When K3PdC2 (P-31m, #162) is calculated with r²SCAN, the cell volume per atom is 30 Å^3/atom. We ran DFT (r2SCAN) on CaMn2Sb2 (P-3m1, #164) (start: r²SCAN) and found that its band gap of the r2SCAN starting point for G0W0 is 0.42 eV. We ran r²SCAN on CuSCN (P63mc) and found that its density ρ is 2.98 g/cm^3, its energy above the convex hull of competing phases is 282 meV/atom and its cohesive energy per atom is 4.68 eV per atom. In experiments on CuSCN (phase not stated), the density is 2843 kg/m³ (298 K). We ran isotropic Eliashberg theory in PBEsol on V6TcSi (Pm-3) and found that its superconducting transition temperature from isotropic Eliashberg theory is 1.2 K.